Calculated properties

compound  symmetry  case  method  remark  result
Sc₂CoIn intermetallic  No. 123  -1.5% biaxial strain in the (100) plane  PBEsol  -  net moment 0.15 μB per atom
Y3SeS2  P-3m1  -  HSE06  -  volume 21.8 Å³ per atom
scandium palladium aluminum silicide Sc₃PdAl₃Si₂  No. 189  -  MACE-MPA-0 (machine-learned potential)  -  elastic constant C44 82.98 GPa; Poisson's ratio (Hill average) 0.241; longitudinal speed of sound in a polycrystal 6.798 km/s; transverse speed of sound in a polycrystal 3.971 km/s; elastic Debye temperature 508.4 K
Nb10AgAu  C2/m  -  LDA  -  theoretical band gap 0.00 eV
CaZnPH  No. 166  -  PET-MAD-S 1.6 (machine-learned potential)  -  volume 16.6 Å³ per atom
ZrNbSi₂O₇  No. 5  -  r2SCAN  -  density 4.453 g/cm³; mean distance to the nearest neighbour 1.712 Å
silver chromium nickel telluride AgCr₄NiTe₈  No. 216  -  r2SCAN  doubtful  net moment 0.74 μB per atom
Ti₃C₂N  No. 164  +0.8% uniaxial strain along [1-100]  SevenNet-l3i5 (machine-learned potential)  without LO-TO splitting  top optical phonon 660 cm⁻¹